| crystal | space group | system | functional | remark | result |
|---|---|---|---|---|---|
| 4H-carborundum | - | titanium replacing silicon next to a carbon-on-silicon antisite, 4H polytype, charge -1, spin 1/2, on the quasi-cubic site of Si and the quasi-cubic site of Si, about C1 symmetry, nucleus: C with 4 C at 1.60 to 1.68 Å, part of the defect, 3.1 Å from the atom with the most spin | PBEsol on HSE06 geometries | - | carbon-13 contact hyperfine coupling 121 MHz; b(¹³C) (where A∥ = a + 2b) 1.50 MHz; Voronoi spin population of the atom 0.032 electrons |
| cubic carbon (C) | Fd-3m | beryllium substitutional next to a boron substitutional, charge 0, spin 1/2, about Cs symmetry, nucleus: C with 4 C at 1.50 to 1.55 Å, 1.5 Å from the atom with the most spin, mean of 2 alike | r²SCAN on HSE06 geometries | probably depends on the cell's size; in a test radical the isotropic part was over 25% off the all-electron value | carbon-13 contact hyperfine coupling -5.12 MHz; b(¹³C) (where A∥ = a + 2b) 2.56 MHz |